Computed values

r2SCAN+rVV10 run on KSe3 (C2) finished: shear modulus G = 6 GPa, modulus of elasticity = 15 GPa
r2SCAN+rVV10 run on Sb3AsO6 (P21) finished: shear modulus G = 15 GPa, modulus of elasticity = 36 GPa
r2SCAN+rVV10 run on ordered Ge0.5Si0.5 (P3112) finished: shear modulus G = 47 GPa, modulus of elasticity = 118 GPa
DFT (r2SCAN) run on Mg5SiAs2 (R-3m) finished: shear modulus G = 31 GPa, modulus of elasticity = 80 GPa
DFT (r2SCAN) run on Ta5Ir3O (P63/mcm) finished: shear modulus G = 102 GPa, modulus of elasticity = 275 GPa
DFT (r2SCAN) run on ordered Mg0.5Zn0.5Br2 (P21/c) finished: shear modulus G = 10 GPa, modulus of elasticity = 25 GPa
DFT (r2SCAN) run on Ti2GaO (P63/mmc) finished: shear modulus G = 91 GPa, modulus of elasticity = 230 GPa
DFT (r2SCAN) run on Ca2IrNbO6 (P21/c) finished: shear modulus G = 80 GPa, modulus of elasticity = 210 GPa
r2SCAN+rVV10 run on AcBi2 (C2/m) finished: shear modulus G = 22 GPa, modulus of elasticity = 57 GPa
r2SCAN+rVV10 run on CaCdS2 (R-3m) finished: shear modulus G = 35 GPa, modulus of elasticity = 91 GPa
r2SCAN+rVV10 run on ZrSeS (P3m1) finished: shear modulus G = 24 GPa, modulus of elasticity = 60 GPa
r2SCAN+U run on aluminum orthovanadate (Cmcm) finished: shear modulus G = 76 GPa, modulus of elasticity = 188 GPa
r2SCAN+rVV10 run on ordered Hg0.5Cd0.25Zn0.25Se (P-42m) finished: shear modulus G = 16 GPa, modulus of elasticity = 44 GPa
r2SCAN+rVV10 run on Nb2NiSe6 (P-3m1) finished: shear modulus G = 25 GPa, modulus of elasticity = 63 GPa
r2SCAN+rVV10 run on YRhSi2 (Cmcm) finished: shear modulus G = 44 GPa, modulus of elasticity = 118 GPa
DFT (r2SCAN) run on ScZr2 (Cmcm) finished: shear modulus G = 46 GPa, modulus of elasticity = 116 GPa
DFT (r2SCAN) run on Si16C17 (P31m) finished: shear modulus G = 205 GPa, modulus of elasticity = 474 GPa
DFT (r2SCAN) run on Li4MgZr15N20 (P4/m) finished: shear modulus G = 173 GPa, modulus of elasticity = 419 GPa
r2SCAN+rVV10 run on TlAlW2O8 (P-3m1) finished: shear modulus G = 31 GPa, modulus of elasticity = 78 GPa
DFT (r2SCAN) run on BaLaGa3O7 (Cmm2) finished: shear modulus G = 45 GPa, modulus of elasticity = 117 GPa
DFT (r2SCAN) run on LiCu2Mn6Te9 (Pmmn) finished: shear modulus G = 8 GPa, modulus of elasticity = 21 GPa
r2SCAN+rVV10 run on wurtzite-derived orthorhombic zinc tin nitride (Pna21) finished: shear modulus G = 69 GPa, modulus of elasticity = 181 GPa
DFT (r2SCAN) run on Sn2GeRuS4 (Cc) finished: shear modulus G = 35 GPa, modulus of elasticity = 88 GPa
r2SCAN+U+rVV10 run on gamma-iron(III) oxide-hydroxide (Cmc21) finished: shear modulus G = 51 GPa, modulus of elasticity = 132 GPa